Computed values

We ran r²SCAN on rhombohedral TiTa(PO4)3 in R3c and found that its modulus of elasticity in shear is 47.4 GPa, its Young's modulus E is 123 GPa, its transverse contraction ratio is 0.30, its theoretical density is 3.61 g/cm3, its bulk modulus −V(∂P/∂V) is 78.2 GPa and its universal anisotropy index A^U is 2.3. When AgScF4 in Cmmm is calculated with r²SCAN, the effective electron mass in the a direction is 0.63 mₑ, the electron effective mass m_e* along the c direction is 0.66 mₑ and the m_e*[010] is 0.75 mₑ. We ran HSE06 on monoclinic Na2MnI5 in Cm and found that its maximum absolute local magnetic moment on Mn (atomic-sphere integration) is 4.28 μ_B and its maximum absolute local magnetic moment on I (atomic-sphere integration) is 0.10 μ_B. We ran r²SCAN+rVV10 shifted to the HSE06 gap on rhombohedral Li3Sm3ZrSe8 in R-3m and found that its n(0) is 2.62, its high-frequency dielectric constant is 6.84, its n(589 nm) is 2.94, its Δn(λ → ∞) is 0.174, its 589 nm birefringence is 0.296 and its E_onset (direct absorption, α = 1/μm) is 2.28 eV. When BaIr4In2Sn4 in I-42m is calculated with r²SCAN, the DOS at E_F with SOC is 0.03 per eV per atom. We ran r²SCAN on monoclinic FePd2Pt8 in C2/m and found that its nearest-neighbour Fe–Pt distance is 2.69 Å, its distance between nearest platinum atoms is 2.71 Å and its nearest-neighbour Pd–Pt distance is 2.75 Å. We ran r²SCAN on B1 LuS and found that its Re ε_r at 633 nm wavelength is -9.1 and its imaginary permittivity ε″ at 633 nm is 2.2. When monoclinic Sc4SeS4 in C2/m is calculated with r²SCAN, the ⟨q_Bader⟩(Sc) is 1.74 e, the ⟨q_Bader⟩(Se) is -1.43 e and the ⟨q_Bader⟩(S) is -1.39 e. We ran r²SCAN on triclinic Sc2Se3 in P-1 and found that its m_n* at 9° to the bc-plane normal is 0.57 mₑ, its conduction-band effective mass at 3° to the b direction is 0.79 mₑ and its electron effective mass perpendicular to the ab plane is 30 mₑ. When tetragonal ScPt2Cu in I4/mmm is calculated with r²SCAN, the DOS at E_F with SOC is 0.29 per eV per atom and the cohesive energy including spin-orbit coupling is 5.44 eV atom⁻¹. When monoclinic MnCu6Au2 in C2/m is calculated with r²SCAN, the abs(m_spin) on Mn (SOC) is 4.03 μ_B. When orthorhombic MnSbO4 in Cmmm is calculated with r²SCAN+U, the ⟨q_Bader⟩(Mn) is 1.91 e, the ⟨q_Bader⟩(Sb) is 3.08 e and the ⟨q_Bader⟩(O) is -1.25 e.